DFT results

Calculations on La10Ga5Br4 in I4/mcm with r2SCAN+rVV10 yield a log-log slope of magnetic moment versus volume of 3.55 and an inverse volume compressibility of 47.0 GPa.

Calculations on monoclinic Sc₃MgCo in P2₁/m with r2SCAN meta-GGA yield a log-log slope of magnetic moment versus volume of 1.05 and an inverse volume compressibility of 54.1 GPa.

With r2SCAN meta-GGA, we obtain for hexagonal ZrV₆P₄ in P6̄m2 a log-log slope of magnetic moment versus volume of 5.73 and an inverse volume compressibility of 180 GPa.

Calculations on rhombohedral Sc₄NiRu₂Sn in R3̄m with r2SCAN meta-GGA yield a log-log slope of magnetic moment versus volume of 3.87 and an inverse volume compressibility of 122 GPa.